compound	system	functional	remark	ground-state Bader charge of Ir [e]	Bader charge on core-ionised Ir, counting the hole's positive charge [e]
0.25 ML O(fcc)/Ir(111)-(2×2)	surface Ir atom (bonded to 9 Ir, and to C of the adsorbate; 1.2 Å below the adsorbate-free surface's top heavy atom) beside intact adsorbed pyrrole, at a coverage of 0.98/nm²	r2SCAN on r2SCAN+rVV10 geometries	a bond of the surface opens	0.10	-0.09